Simulation summary

r2SCAN with HSE06 band edges predicts that N-site Si in β-SrCN$_2$ (remark: further charges may be stable) has a zero phonon line (hole capture at charge -1) of 2.55 eV, a relaxation energy (hole capture at charge -1) of 0.80 eV, a mean phonon energy (hole capture at charge -1) of 63 meV, a classical barrier to nonradiative capture (hole capture at charge -1) of 0.97 eV, an emission peak if radiative (hole capture at charge -1) of 1.75 eV and an emission width at 300 K (hole capture at charge -1) of 0.58 eV.

r2SCAN meta-GGA gives the (211) face of tetragonal Ti$_2$Pd$_2$InBi [I$\bar{4}$2d] (terminated by half a plane of TiIn over Pd, TiBi and Pd) a work function of 4.0 eV.

r2SCAN+rVV10 predicts that the (010) face of orthorhombic HfSiTe$_4$ [Cmc2$_1$] (terminated by Te over Te and Te) has an outer atoms move out from slab middle (Te) of -0.03 Å.

r2SCAN meta-GGA predicts that the (100) face of tetragonal Ba$_3$Cu$_3$Sc$_4$O$_{12}$ [I4/mcm] (terminated by 2 O over Cu, from the bulk band edges) has an ionization energy of 5.6 eV.

r2SCAN+U predicts that the (110) face of monoclinic CaMnSi$_2$O$_6$ [C2/c] (terminated by O over Mn) has a surface energy of 0.9 J/m².

r2SCAN+rVV10 with HSE06 band edges gives Te-site Sb in orthorhombic K$_2$Te$_3$ [Pnma] (4c site (0.38, 0.25, 0.19), most favorable growth conditions for this defect) (remark: further charges may be stable) a formation energy with Fermi level at valence band top (charge 0) of 0.65 eV and a formation energy with Fermi level at valence band top (charge -1) of 1.58 eV.

r2SCAN+rVV10 gives trigonal Pb$_5$Sb$_2$S$_8$ [P$\bar{3}$m1] an exfoliation energy of 18.3 meV/Å², an exfoliation energy of 18 meV/atom, a layer ionisation energy of 5.78 eV and a layer electron affinity of 5.15 eV.

r2SCAN with HSE06 band edges gives Ce on Zr's site in reidite (ZrSiO4) [I41/a] a unpaired electrons (charge 0) of 0.00 and a unpaired electrons (charge -1) of 1.